Formula	Space group	System	Functional	Remark	Result	experiment
LiV3Mo6N12	P21/c	-	PBEsol	-	net magnetic moment μ 0.08 μB/atom	-
Sc₂WO₅	Pbca	-	r2SCAN	-	net magnetic moment μ 0.00 μB/atom	-
MgTiO₂	P6₃/mmc	-	HSE06	-	theoretical min. direct gap 2.26 eV; density ρ 4.67 g/cc; energy relative to the most stable decomposition products 56 meV/atom	-
PdH	Fm3̄m	type: zinc blende	the RPA on a second structure type (on r2SCAN's orbitals)	-	RPA relative energy of the zinc-blende phase -13 meV/atom; unsigned energy difference vs. the zinc blende polymorph (RPA) 13 meV/atom	-
Li3Fe2O5	Cm	-	r2SCAN+U	-	incompressibility 124 GPa	-
ScRu3Ge	P4/nmm	-	r2SCAN	-	formation enthalpy -0.40 eV per atom	-
Co₃Ni₂₄Ge₅	Pm3̄m	(100) slab	r2SCAN	-	surface energy 2.20 J/m^2	-
CaSc5Ni3P3S3	Cmc21	-	r2SCAN	-	formation enthalpy -1.62 eV per atom	-
V₂Pd₃Au	Cm	-	r2SCAN	-	modulus of elasticity in shear 71 GPa; Young modulus 187 GPa	-
SiAsS	P1̄	-	r2SCAN+rVV10	-	formation enthalpy -0.36 eV per atom	-
HoB₃O₆	R3̄	-	r2SCAN+rVV10	-	density ρ 4.48 g/cc; energy relative to the most stable decomposition products 139 meV/atom	-
LaAl	Pm3̄m	-	r2SCAN	-	density ρ 4.97 g/cc; energy relative to the most stable decomposition products 85 meV/atom; atomization energy per atom 4.14 eV per atom; density of states at the Fermi level 0.27 per eV per atom	LaAl (Cmcm): density 5.145 g/cm³ (X-ray density)
CrSeBr	Pmmn	-	r2SCAN+rVV10	the magnetic order is undecided	net magnetic moment μ 1.00 μB/atom	-
In₂F₃	C2/m	-	HSE06	-	theoretical min. direct gap 2.63 eV	-
CaV₂O₆	C2/m	-	r2SCAN+rVV10	-	formation enthalpy -2.87 eV per atom	-
Hf₂TaC₂N	P4/nmm	-	r2SCAN	-	net magnetic moment μ 0.00 μB/atom	-
AlVSeS₃	P2₁/m	-	r2SCAN+rVV10	-	density ρ 3.19 g/cc; energy relative to the most stable decomposition products 191 meV/atom; atomization energy per atom 4.29 eV per atom	-
Cs₂KScF₆	Fm3̄m	(110) slab	r2SCAN	-	surface energy 0.36 J/m^2	-
NbVO₅	Cc	-	r2SCAN	-	atomic volume 11.2 Å³ per atom	-
TiVN₂	R3̄m	-	r2SCAN	-	net magnetic moment μ 0.00 μB/atom	-
Mo₃Mn	P4/mmm	(102) slab	r2SCAN	-	vacuum work function 4.22 eV	-
NiV6Te6	P-62m	-	r2SCAN+rVV10	-	incompressibility 74 GPa	-
L10 NiPd	-	(100) slab	r2SCAN	-	vacuum work function 4.63 eV	-
SrCdI₄	Cmcm	-	r2SCAN+rVV10	-	density ρ 4.50 g/cc; energy relative to the most stable decomposition products 58 meV/atom; atomization energy per atom 2.78 eV per atom	-